First-principles data

Mo(321) bearing an acac adlayer, 1.67 nm² cell, acac: acetylacetonate by rev-vdW-DF2 (remark: not checked against measurements) → E_f/adsorbate (mean) at 0.6 per nm², gas references CH₄, H₂O and H₂ 1.88 eV, E_f/adsorbate (mean) at 1.2 per nm², gas references CH₄, H₂O and H₂ 1.88 eV, E_f/adsorbate (mean) at 1.8 per nm², gas references CH₄, H₂O and H₂ 1.91 eV, E_f/adsorbate (mean) at 2.4 per nm², gas references CH₄, H₂O and H₂ 1.95 eV, E_f/adsorbate (mean) at 3.0 per nm², gas references CH₄, H₂O and H₂ 2.41 eV, E_f/adsorbate (mean) at 3.6 per nm², gas references CH₄, H₂O and H₂ 2.66 eV
amorphous WO₃ with 4.1 OH/nm² (model of the native oxide on W), reaction OH* + Hacac → acac* + H2O (Hacac = acetylacetone (enol)), in-plane cell area 1.46 nm² by r2SCAN+rVV10 (remark: this method missed its lab check on barriers; one patch of a glass that a learned potential made) → activation barrier relative to the adsorbed state 1.38 eV, E_TS relative to the separated reactants 0.26 eV
Al₀.₆₇Sc₀.₃₃N (wurtzite), B content 2.08% of cation sites, fully relaxed, single Al₃₁Sc₁₆BN₄₈ SQS, single domain by HSE06 (remark: not checked against measurements) → e33 2.70 C/m2, e31 -0.75 C/m2, e15 -0.23 C/m2, e31,f piezoelectric coefficient of a substrate-clamped film -2.51 C/m2
gas-phase reaction Y(NiPr2)3 → YH(NiPr2)2 + iPrN=CMe2 by transition-state theory on ωB97M(2)//PBE0-D3(BJ) (remark: not checked against measurements; the saddle lies below the separated products) → lg(k∞/s⁻¹) at T = 200 °C 1.6, lg(k∞/s⁻¹) at T = 300 °C 4.0, lg(k∞/s⁻¹) at T = 400 °C 5.5